Crystal; System; Functional; Remark; Onset of the O K-edge absorption (where the cross-section reaches 0.25 Mb) [eV]; Centroid of the O K-edge absorption (over 528 to 548 eV) [eV]; Peak energy of the O K-edge absorption (1st of 2 peaks) [eV]; Peak energy of the O K-edge absorption (2nd of 2 peaks) [eV]
amorphous InGaZnO₄ quenched at 3 K/ps; "O atom (neighbours Ga at 1.83 Å (which has 5 O), Zn at 2.03 Å (4 O), In at 2.14 Å (6 O), In at 2.25 Å (5 O); 3.19 Å from the defect) at an O vacancy (charge 0; the missing O was bonded to 2 In and 1 Ga; nearest metals Ga at 1.6 Å, In at 1.8 Å, In at 2.4 Å, Ga at 3.3 Å and Zn at 3.4 Å), convolved with a 1 eV broadening function, energies calibrated on the observed peak of ZnO"; LAK with a full core hole on r²SCAN geometries; "such values missed their lab check; a learned potential made the glass"; 532.26; 538.77; 534.9; 540.4